Th2Os2Ga (C2/c) by r2SCAN+rVV10 => bulk modulus B 132 GPa